compound, space group, theory, result
Re2Ga3Ge, P4mm, DFT-PBE, V/N 14.8 Å^3/atom
CaSb2S4, R-3m, DFT-HSE06, calculated direct gap E_g^dir 1.65 eV
BiF4, I4/mmm, r2SCAN+rVV10, density 6.51 g/cc; ΔE vs. competing phases 110 meV per atom; E_coh per atom 3.36 eV atom⁻¹; DOS at the Fermi level 0.24 per eV per atom
CsB2C4, Amm2, DFT-r2SCAN, ΔH_f -0.04 eV atom⁻¹
BaPd2Al2, I4/mmm, DFT-PBEsol, net spin moment 0.00 μ_B/atom
Mg2PCl, R-3m, DFT (LDA), TD-DFT optical penetration depth δ_p at λ = 30.4 nm 536.2 nm; TD-DFT optical penetration depth δ_p at λ = 58.4 nm 31.0 nm; 30.4 nm reflectivity calculated with time-dependent DFT 0.10 %; 58.4 nm reflectivity calculated with time-dependent DFT 3.4 %; ratio of the absorption depth at 30.4 nm to that at 58.4 nm 17.3
UFe2B2, I4/mmm, DFT-r2SCAN, ΔH_f -0.22 eV atom⁻¹
CaHfMoH6, F-43m, DFT-r2SCAN, density 6.43 g/cc; ΔE vs. competing phases 22 meV per atom